Calculated properties

crystal; space group; functional; result
Y2IrAgAl4; Amm2; r²SCAN; states at Fermi level with spin-orbit coupling 0.36 per eV per atom
B2CaIrRu; I-4m2; r²SCAN; "states at Fermi level with spin-orbit coupling 0.30 per eV per atom; cohesive energy with spin-orbit coupling 5.95 eV/atom"